DFT results

Compound; Space group; Theory; Mean electron mass [m_e]
LiAlS2; P3m1, No. 156; HSE06; 0.54